{"formula": "fluorite calcium difluoride", "case": "P on the F site (P(F))", "xc": "r²SCAN with HSE06 band edges", "remark": "such peaks were too low in GaN", "emission peak if radiative (electron capture at charge +2) [eV]": 1.94}
{"formula": "clean C54-TiSi₂(001) surface", "case": "HfCl4 adsorbed on a full inhibitor layer of (dimethylamino)trimethylsilane (bound by SiMe3(NMe2) → SiC3H9* + C2H6N*; 1.3 per nm²), A = 1.57 nm² per cell", "xc": "transition-state theory on rev-vdW-DF2//r²SCAN+rVV10", "remark": "not checked against measurements; it binds more strongly between the inhibitors; the slab has a lower form; with estimated vibrations", "log10 of the rate constant of molecular desorption in s⁻¹ (150 °C)": 12.3}
{"formula": "a-InGaO (In:Ga = 3:1)", "case": "In atom (with a share of the trapped electrons; neighbours O at 2.08, 2.22, 2.26 and 2.29 Å; nearest metal In at 2.88 Å; 1.91 Å from the defect) at an O vacancy (charge 0; the missing O was bonded to 3 In and 1 Ga; nearest metals In at 1.9 Å, In at 2.2 Å, In at 2.5 Å, Ga at 3.1 Å and Ga at 3.5 Å)", "xc": "LAK ΔSCF on r²SCAN geometries", "remark": "not checked against measurements; a learned potential made the glass; it may ionize in a larger cell; includes a lasting rearrangement of the glass", "core-level In 3d binding-energy shift (relative to its element's mean in the defect-free film) [eV]": -0.57}
{"formula": "gaseous TiCl3I", "case": "name: trichloroiodotitanium", "xc": "B2GP-PLYP-D3(BJ)//ωB97X-D3(BJ)", "remark": "not checked against measurements", "adiabatic ionization energy [eV]": 9.74, "adiabatic electron affinity [eV]": 2.66}
{"formula": "CaGePt", "sg": "Pnma", "case": "r2SCAN-relaxed structure, b < a < c", "xc": "LAK", "ballistic conductance per area (across the (001) plane) [×10¹⁵ S/m²]": 0.393, "ballistic conductance per area (across the (100) plane) [×10¹⁵ S/m²]": 0.321, "ballistic conductance per area (across the (010) plane) [×10¹⁵ S/m²]": 0.492, "ballistic conductance per area (across the (110) plane) [×10¹⁵ S/m²]": 0.457, "ballistic conductance per area (across the (101) plane) [×10¹⁵ S/m²]": 0.399, "ballistic conductance per area (across the (011) plane) [×10¹⁵ S/m²]": 0.483}
{"formula": "4H-carborundum", "case": "B on the C site adjacent to an interstitial O atom (B(C)–Oᵢ), 4H polytype, charge 0, spin 1/2, on the hexagonal site of C, about Cs symmetry, nucleus: Si with 3 C at 1.87 to 1.89 Å and 1 B at 1.89 Å, 1.89 Å from the atom with the most spin, mean of 2 alike", "xc": "DD-PBE0 on HSE06 geometries", "remark": "this charge is never the stable one", "net spin on the atom (in its Voronoi cell) [electrons]": 0.015}
{"formula": "gaseous RuH2⁻", "case": "anion of: ruthenium dihydride", "xc": "ωB97M-V//ωB97X-D3(BJ)", "ground-state spin multiplicity": 4}
{"formula": "transition state in the aqueous cleavage of the In-N bond of In(OH)2(H2O)-NH2 (a cluster model of InN) by OH⁻", "case": "3 further explicit waters, etchant at 1 mol/L, hydrolysis; at this point: In-N breaks", "xc": "B3LYP-D4/C-PCM", "In-N distance (bond to the leaving group) [Å]": 3.156, "magnitude of the imaginary frequency [cm-1]": 117}
{"formula": "β-Si3N4(0001) with 6.0 F and 6.0 NH per nm²", "case": "band of the N-H stretch of NH bonded to two Si (9 modes per cell), in-plane cell area of 1.5 nm²", "xc": "r²SCAN+rVV10", "remark": "such values missed their lab check in r2SCAN+rVV10", "harmonic wavenumber (intensity-weighted mean) [cm-1]": 3532, "anharmonic wavenumber (Morse estimate) [cm-1]": 3376, "harmonic wavenumber with D in place of H [cm-1]": 2581}
{"formula": "Ti(CH₃CH(CH₂)CH₃)I3(ad) → Ti(CH₃C(CH₂)CH₃)I3(ad) + H(ad) (Al₃Ti(110) slab, Al termination)", "xc": "harmonic transition-state theory on rev-vdW-DF2", "remark": "this method missed its lab check on barriers; further bonds break past the saddle", "log10 of the forward rate constant in s⁻¹ (200 °C)": 3.0, "log10 of the forward rate constant in s⁻¹ (300 °C)": 4.8, "log10 of the forward rate constant in s⁻¹ (400 °C)": 6.1, "log10 of the backward rate constant in s⁻¹ (300 °C, per site at unit coverages)": 7.9}
{"formula": "pseudomorphic ruthenium on copper (100)", "xc": "r²SCAN+rVV10", "biaxial misfit strain (positive if stretched) (against fcc (100) at the same volume per atom) [%]": -5.5}
{"formula": "elemental rhodium (Rh)", "sg": "Fm3̄m", "case": "nickel impurity atom on the (111) facet, Ni substituting for an edge Rh atom of the close-packed B-type step (triangular microfacet) on unreconstructed vicinal (332), terrace width 12.3 Å, one Ni per 8.0 Å of step", "xc": "PBEsol", "magnetic moment of Ni [μB]": 0.0}
{"formula": "one F atom replacing one O atom in amorphous In-Ga-Zn oxide (In:Ga:Zn atomic ratio 4:1:1)", "case": "original O-site coordination: 1 Ga + 3 In at 1.98, 2.11, 2.23 and 2.43 Å, respectively", "xc": "r2SCAN", "remark": "a learned potential made the glass; not checked against measurements; one site in one model; in a larger cell the conduction band may take its electrons; includes a lasting rearrangement of the glass", "transition level below conduction band (+1/-1) [eV]": -1.07}
{"formula": "N dangling bond bonded to three Ga in the Al₂O₃/Al₀.₂₅Ga₀.₇₅N(0001) interfacial region", "case": "1.0 Å into the Al0.25Ga0.75N from interface 2, the N face, (000-1), of Al0.25Ga0.75N against Al2O3, total charge 0, reaction: N• + H2 → N-H + H", "xc": "HISS", "remark": "one path at one site in one model; not checked against measurements", "energy of the initial state relative to the neutral dangling bond alone and H2 in the gas [eV]": 0.52, "energy of the final state relative to the neutral dangling bond alone and H2 in the gas [eV]": 0.02, "reaction energy from separated reactants to separated products [eV]": -0.30}
{"formula": "diamond-cubic Ge Σ3 (221̄)/(001)[11̄0] ATGB", "xc": "r2SCAN", "shortest Ge-Ge distance [Å]": 2.41}
{"formula": "gas-phase reaction of Rh(OAc) with a free electron to produce Rh and the OAc⁻ anion", "xc": "ωB97M-V//ωB97X-D3(BJ)", "remark": "not checked against measurements; a ground state's spin is unsure; an atom's spin-orbit lowering may be too small", "thermochemical threshold energy at 0 K [eV]": 0.62}
{"formula": "gas-phase reaction CH3CH(CH3)NCHCHNH → CH3CHCH2 + NHCHCHNH", "xc": "ωB97M-V//PBE0-D3(BJ)", "remark": "not checked against measurements", "reaction enthalpy at 298 K [kJ/mol]": 92.8}
{"formula": "bare W(110) slab", "case": "hexafluoroacetylacetone (enol) adsorbed, surface cell area 1.13 nm², p = 10 Pa", "xc": "transition-state theory on r²SCAN+rVV10", "log10 of the equilibrium fractional coverage by the intact molecule, ignoring reactions (250 °C)": 0.0}
{"formula": "complex of one oxygen vacancy and 2 fluorine atoms near the a-HfO₂/a-InGaZnO₄ interface", "case": "z = 2.4 Å into amorphous InGaZnO₄, with z = 0 at interface 1", "xc": "HSE06", "remark": "one site in one model; includes a wider rearrangement of the stack; a lower structure may be missing; not checked against measurements", "passivation reaction energy (negative if exothermic) exchanging atoms with F2 molecules (Fermi level at mid-gap of amorphous InGaZnO4) [eV]": -3.98, "passivation reaction energy (negative if exothermic) from 2 HF, releasing H2 (Fermi level at mid-gap of amorphous InGaZnO4) [eV]": 1.83}
{"formula": "the gas-phase reaction SiI3OC(CH3)(CHC(CH3)(O)) → SiI2OC(CH3)(CHC(CH3)(O)) + I", "xc": "a collision-limit estimate on ωB97M(2)//PBE0-D3(BJ) with Lindemann falloff", "remark": "not checked against measurements", "log10 of an upper bound on the rate constant in s⁻¹ (300 °C, in 100 Pa of N2)": 3.6}
{"formula": "MoO₂(NH)Br₂* → MoO₂(NH)Br* + Br* on the Mo/N-terminated β-Mo₂N(001) surface", "xc": "rev-vdW-DF2", "remark": "this method puts whole depositions too far uphill; the program warned about an electronic state", "reaction energy (each species adsorbed separately) [eV]": -1.40}
{"formula": "Nb", "sg": "Im-3m", "case": "free-standing 1.16 nm thick (100) film, 7 atomic layers", "xc": "r2SCAN", "remark": "not checked against measurements", "excess energy over the bulk crystal (0 K) [eV/atom]": 0.483, "excess energy per nominal surface area (0 K) [J/m²]": 2.46}
{"formula": "amorphous Ga-Zn oxide (Ga:Zn = 1:5)", "case": "Zn atom (neighbours O at 1.95, 1.96 and 1.99 Å; nearest metal Zn at 2.86 Å; 1.92 Å from the defect) at an O vacancy (charge +1; the missing O was bonded to 1 Ga and 3 Zn; nearest metals Ga at 1.7 Å, Zn at 1.9 Å, Zn at 2.2 Å, Zn at 2.7 Å and Zn at 3.3 Å)", "xc": "r2SCAN", "remark": "not checked against measurements; a learned potential made the glass; the structure isn't a minimum in HSE06; the isotropic part lacks core polarization; this form is never the stable one in HSE06", "isotropic ⁶⁷Zn hyperfine coupling [MHz]": 171, "principal ⁶⁷Zn hyperfine value (smallest in size) [MHz]": 161, "principal ⁶⁷Zn hyperfine value (middle in size) [MHz]": 163, "principal ⁶⁷Zn hyperfine value (largest in size) [MHz]": 188}
{"formula": "amorphous 1:3:2 indium-gallium-zinc oxide", "case": "O atom (bonded to 1 Ga and 3 Zn; to 4 Zn without the defect; 3.45 Å from the defect) at interstitial H (charge +1; as a hydroxyl; nearest metals Ga at 2.5 Å, Zn at 2.7 Å, In at 2.8 Å, Ga at 3.4 Å and Ga at 3.4 Å)", "xc": "HSE06 on r²SCAN geometries", "remark": "such values missed their lab check; a learned potential made the glass", "quadrupole coupling C_Q of ¹⁷O [MHz]": 5.26}